{"compound": "AlN(0001) surface with 3/4 of the topmost Al atoms terminated by NH2 and the remaining 1/4 by NH3", "system": "C atom (in C4HF5; bonded to 2 F and C) of reacted hexafluorobutadiene (split into C4HF5 (with H from the slab, on N) and F (with no bond to the surface)), θ = 1.00 nm⁻²", "method": "r2SCAN ΔSCF on r2SCAN+rVV10 geometries", "remark": "not checked against measurements; the slab has an unscreened polarization field; other products may be lower", "C 1s CLS vs. the C site with 2 F and one C as bonded neighbors in gas-phase C4F6 [eV]": -2.80, "initial-state contribution to the C 1s core-level shift relative to C bonded to 2 F and C in gas-phase C4F6 [eV]": -1.74, "ΔBE_final-state(C 1s) vs. C bonded to 2 F and C in C4F6(g) [eV]": -1.06}
{"compound": "a-InGaZnO (In:Ga:Zn = 5:1:6)", "system": "O atom (neighbours Zn at 1.96 Å (which has 4 O), Ga at 1.99 Å (3 O), Zn at 2.00 Å (4 O), Zn at 2.09 Å (4 O); 3.05 Å from the defect) at an O vacancy (charge 0; the missing O was bonded to 1 In, 1 Ga and 1 Zn; nearest metals Ga at 1.5 Å, Zn at 1.7 Å, In at 2.4 Å, Zn at 3.2 Å and In at 3.7 Å)", "method": "HSE06 ΔSCF on r2SCAN geometries", "remark": "not checked against measurements; a learned potential made the glass", "O 1s binding energy relative to the average for oxygen in the defect-free film [eV]": 0.23}
{"compound": "star-C4 adsorbed on Si-terminated PtSi(011) (axes b < a < c)", "system": "star-C4: three bare carbon atoms around a fourth", "method": "rev-vdW-DF2", "remark": "this method missed its lab check; the surface itself rearranges", "formation energy relative to CH4(g) and H2(g) [eV]": 10.63}
{"compound": "cyclo-C(O)CH2CHCHCHCH2CH2CH adsorbed on Cu(111)", "method": "r2SCAN+rVV10//rev-vdW-DF2", "remark": "the same calculation in rev-vdW-DF2 missed its lab check", "formation energy E_f with respect to gaseous H2O, CH4 and H2 [eV]": 9.17}
{"compound": "AlCl3 adsorbed on dried amorphous SiO2, with strained, exposed Si and 1.4 free OH per nm²", "system": "coverage 0.69 per nm², intact", "method": "ωB97M-V//r2SCAN+rVV10", "remark": "the same calculation in r2SCAN+rVV10 missed its lab check; one small patch, and a learned potential made the glass; the surface is metastable, as it has a lower form; at best metastable, as a reacted form is lower in r2SCAN+rVV10", "ΔE_ads relative to ½ Al2Cl6(g) [eV]": -0.93}
{"compound": "H interstitial in 1:2:1 (In:Ga:Zn) amorphous In-Ga-Zn oxide", "system": "N = 171 atoms, sample 4", "method": "HISS", "remark": "a learned potential made the glass; the activation energy is too high, to judge by measurements", "activation energy for long-range migration out of the deepest trap site, charge +1 [eV]": 1.38}
{"compound": "CaHfO3 (perovskite)", "system": "single-domain (111) film, +2% epitaxial strain, P21/c phase, pseudocubic setting a ≤ b ≤ c, T = 0 K, fixed strain", "method": "PBEsol", "remark": "not checked against measurements", "relative permittivity normal to the film between −1 and +1 MV/cm": 34.1, "change in out-of-plane polarization from 0 to 1 MV/cm [μC/cm2]": 2.93, "dielectric energy storage density under a field of 1 MV/cm perpendicular to the film [J/cm³]": 1.46}
{"compound": "Sn dopant on the Al sublattice at the (10-10)-plane 180° domain wall in wurtzite AlN", "system": "zigzag IDB* wall, defect charge q = +1, A_wall = 93 Å² per defect, flat-wall switching path", "method": "LDA on r2SCAN+rVV10 geometries", "remark": "not checked against measurements; uncorrected for its images' field, which can attract the wall", "activation energy of the single wall step that crosses the defect, taken in the easier direction [eV]": 2.876, "domain-wall step barrier through the defect, harder direction [eV]": 2.948, "Ea for domain-wall motion past the defect (overall, easy direction) [eV]": 3.079, "overall migration barrier of the domain wall past the defect in the harder direction [eV]": 3.093}